Calculated properties

compound, space group, system, functional, result
Mg6Ta2CdC, "P-3m1, No. 164", -, "r²SCAN, from the optical spectrum", Drude plasma energy ħω_p 4.39 eV
Na2AuAs, Cmcm, "gap: G0W0, wavelength: 589, thickness: 100", "r²SCAN with independent particles and G0W0's gap, at long wavelengths", static refractive index in the independent-particle approximation 3.38; independent-particle birefringence Δn in the long-wavelength limit 1.487